LAK with a full core hole on r2SCAN geometries gives an O atom (neighbours Zn at 1.92 Å (which has 4 O), In at 2.06 Å (5 O), In at 2.14 Å (6 O)) in a-InGaZnO (In:Ga:Zn = 10:1:1) (quenched sample #3, defects: none, rearranged to lower energy, broadening: 1 eV, energy calibration: measured ZnO peak) (remark: such values missed their lab check; a learned potential made the glass) a rising-edge energy at 0.25 Mb in the O K-edge absorption spectrum of 531.66 eV, an O K-edge XAS centroid (528–548 eV) of 538.50 eV, an energy position of peak 1 of 4 in the O K-edge X-ray absorption near-edge structure of 533.6 eV, an O K-edge absorption peak energy (2nd of 4 peaks) of 536.4 eV, an O K-edge photoabsorption peak location (no. 3 of 4) of 538.3 eV and a X-ray absorption peak energy E_p (O K edge, 4th of 4 peaks) of 545.3 eV.